Simulation summary

Li2CoAgH6 in P-3m1 was studied in r²SCAN, where its atomic volume equals 9.3 Å^3/atom.
PdTi₅Zn₄ in Pmmm, orthorhombic was studied in r²SCAN, where its atomic volume equals 15.4 Å^3/atom.
Within r²SCAN, LaO₆SbSr₂ in Fm3̄m, cubic is found to have an atomic volume of 15.7 Å^3/atom.
Ba₄O₁₀Ru₃ in I4/mmm, tetragonal was studied in r²SCAN, where its atomic volume equals 13.9 Å^3/atom.
Within r²SCAN+U+rVV10, CsTlMnCl4 in P21/m is found to have an atomic volume of 30.6 Å^3/atom.
Within r²SCAN+rVV10, As₂BaTh in R3̄m, rhombohedral is found to have an atomic volume of 31.6 Å^3/atom.
Within r²SCAN, Co₂IrNi₂ in C2/m, monoclinic is found to have an atomic volume of 11.5 Å^3/atom.
Within r²SCAN, Au₄Rb₁₀S in R3̄m, rhombohedral is found to have an atomic volume of 45.8 Å^3/atom.
MnTeCl6 in C2/m was studied in r²SCAN+U+rVV10, where its atomic volume equals 27.4 Å^3/atom.
PtSiZn in Pnma, orthorhombic was studied in r²SCAN, where its atomic volume equals 14.8 Å^3/atom.
BiIn₂IrLa in P4/mmm, tetragonal was studied in r²SCAN+rVV10, where its atomic volume equals 28.7 Å^3/atom.
Ag₂CsF₆Tl in R3, rhombohedral was studied in r²SCAN, where its atomic volume equals 18.6 Å^3/atom.